crystal, case, theory, remark, result
hcp-Ru STGB (10-12)[1-210] with Sb solute, areal solute density 1/0.69 nm⁻², r²SCAN, not checked against measurements, "surface binding energy of the solute relative to a substitutional site in bulk Ru, negative for binding, for the site inherited from the cleaved boundary -1.48 eV"
Sn at the Ru(0001)/Ti(0001) coincidence interface, "Γ = 1/1.01 atoms/nm², 16:13 interface supercell, twisted by 13.9°, Ti lattice strained 2.2% and 2.2%", r²SCAN, "not checked against measurements; an idealized interface, with no sites tried inside the Ti; the conductor would break within itself first", "ΔE_seg (free surface) for a solute moving from a bulk Ru substitutional site onto the Ru fracture surface, negative if bound -2.50 eV"
Ni at the coincidence interface of Ru(0001) with Ta-terminated WC-type TaN(0001), "one solute atom per 1.01 nm², matched at 16:13 surface cells, rotated by 13.9°, TaN strained by 2.2% and 2.2%", r²SCAN, "not checked against measurements; an idealized interface, with no sites tried inside the TaN; the host has moments that may be an artifact; the conductor would break within itself first", "surface segregation energy, substitutional solute in bulk Ru to the TaN fracture surface, negative if bound -0.79 eV"
Ge at the coincidence-site interface formed by Ru(0001) and 3C-SiC(111) with Si termination, "area per solute 0.76 nm², supercell with 4:3 surface cells, rotation angle 30°, in-plane strains in SiC of 1.4% and 1.4%", r²SCAN, "not checked against measurements; an idealized interface, with no sites tried inside the SiC; includes a transfer of charge that parted faces wouldn't have", "surface segregation energy, substitutional solute in bulk Ru to the SiC fracture surface, negative if bound -1.42 eV"
Cl at the coincidence interface of Ru(0001) with bcc Ta(110), "one solute atom per 0.76 nm², matched at 6:5 surface cells, rotated by 19.5°, Ta strained by 0.2% and -1.8%", r²SCAN, "not checked against measurements; an idealized interface, with no sites tried inside the Ta; the conductor would break within itself first", "free-surface segregation energy E_seg (substitutional site in bulk Ru → Ta fracture surface, negative if bound) -7.27 eV"
Ta at the Ru(0001)/bilayer graphene coincidence interface, "one solute per 0.82 nm² of interface, 13:16 surface-cell match, rotation angle 13.9°, graphene under -1% and -1% in-plane strain", r2SCAN+rVV10, "not checked against measurements; an idealized interface, with no sites tried inside the graphene", free-surface segregation energy from a substitutional site in bulk Ru (negative if bound) (solute on the graphene fracture surface) 7.33 eV